{"compound": "AlTi3C", "space_group": "Pm-3m", "system": "uniaxial [110] strain of +2.25%", "method": "DFT (r2SCAN)", "lowest optical phonon frequency at Γ (imaginary shown as negative) [cm-1]": 211.7}
{"compound": "K3Cs5S2Se2", "space_group": "Cm", "system": "uniaxial [100] strain of +2.4%", "method": "DFT (r2SCAN)", "lowest optical phonon frequency at Γ (imaginary shown as negative) [cm-1]": 33.72, "ε∞ (isotropic average)": 3.205, "long-wavelength index of refraction (isotropic average)": 1.790}